Calculated properties

When the 4H polytype of SiC (P6₃mc) with tellurium substituted for 2.78% of its carbon atoms (1.3×10²¹ dopants per cm³) (periodic array of neutral dopants, site beside 4 Si (hexagonal), at the undoped r2SCAN lattice, site symmetry m, no spin-orbit coupling) is calculated with HSE06 on r2SCAN geometries (remark: not checked against measurements; another form is close in energy, and other methods may prefer it; the valence band edge is ill-defined), the theoretical mean energy of the second-lowest impurity band in the gap (above the valence band edge) is 2.13 eV, the theoretical bottom of the second-lowest impurity band in the gap (above the valence band edge) is 1.90 eV, the theoretical top of the second-lowest impurity band in the gap (above the valence band edge) is 2.33 eV, the filling of the second-lowest impurity band in the gap is 100 %, the share on Te of the second-lowest impurity band in the gap is 6 % and the share on Te's neighbors of the second-lowest impurity band in the gap is 24 %.

When the 4H polytype of SiC (P6₃mc) with tellurium substituted for 6.25% of its carbon atoms (3.0×10²¹ dopants per cm³) (ordered array of neutral impurities on hexagonal (h) sites, 4 nearest-neighbor Si, pure host's r2SCAN lattice, local symmetry 3m, spin-orbit coupling neglected) is calculated with LAK on r2SCAN geometries (remark: not checked against measurements; another form is close in energy, and other methods may prefer it; the valence band edge is ill-defined), the theoretical mean energy of the second-lowest impurity band in the gap (above the valence band edge) is 1.26 eV, the theoretical bottom of the second-lowest impurity band in the gap (above the valence band edge) is 0.91 eV, the theoretical top of the second-lowest impurity band in the gap (above the valence band edge) is 1.72 eV, the filling of the second-lowest impurity band in the gap is 100 %, the share on Te of the second-lowest impurity band in the gap is 20 % and the share on Te's neighbors of the second-lowest impurity band in the gap is 29 %.